Calculated properties

Nickel at the copper position in CaCuAs [P31m, No. 157] (1 in 9) was studied in PBEsol+DMFT, where its largest lasting moment of a d shell in the paramagnet equals 0.876 μB and its largest instantaneous moment of a d shell equals 1.057 μB.